Within PBEsol, neutral Vac_P (next to 3 Mo and 3 Ta) in Ta2WMoP4 (space group P-6m2) (32-atom cell) is found to have a density of states N(E) averaged over approximately E_F ± 0.4 eV of 0.472 states/eV per atom.

Neutral Vac_Cu (site 2 of 3) in RuCu3Al4 (space group P4/mmm) (32-atom cell) was studied in HSE06, where its density of states N(E) averaged over approximately E_F ± 0.4 eV equals 0.277 states/eV per atom.

Ta2PdC (space group R-3m) was studied in r2SCAN+SOC, where its density of states N(E) averaged over approximately E_F ± 0.4 eV equals 0.519 states/eV per atom.

Ir8Pt (space group I4/mmm) was studied in r2SCAN+D3(BJ), where its density of states N(E) averaged over approximately E_F ± 0.4 eV equals 0.953 states/eV per atom.

Within HSE06, a neutral Ag vacancy in SrY2Ag2Al7 (space group C2/m) (36-atom cell) is found to have a density of states N(E) averaged over approximately E_F ± 0.4 eV of 0.358 states/eV per atom.

Within HSE06, neutral Vac_Ag (site 1 of 5) in Ag5In3 (space group P3m1) (32-atom cell) is found to have a density of states N(E) averaged over approximately E_F ± 0.4 eV of 0.289 states/eV per atom.

Within PBEsol, Re_Mn in Hf2MnB2 (space group P4/mbm) (1 in 6) is found to have a density of states N(E) averaged over approximately E_F ± 0.4 eV of 0.405 states/eV per atom.

Within PBEsol+SOC, CuGeAsS (space group R3m) is found to have a density of states N(E) averaged over approximately E_F ± 0.4 eV of 0.119 states/eV per atom.